Calculated properties

Task: estimate the r²SCAN+rVV10 result for BaSrPd intermetallic (#160).
Answer: density 4.41 g/cm³, energy above competing phases 33 meV/atom, cohesive energy 3.27 eV/atom and states at Fermi level 0.36 per eV per atom

Q: What does GGA-PBEsol give for zirconium tungsten aluminum carbide (Zr₃₆WAl₁₇C₁₈) (#187)?
A: The formation energy is -0.7 eV per atom.

Task: estimate the r²SCAN result for ThCoC2 (Amm2).
Answer: shear modulus 98 GPa and Young's modulus 252 GPa

Task: estimate the r²SCAN result for TaNb3Fe4Ru4Al4 (P-43m).
Answer: bulk modulus 238 GPa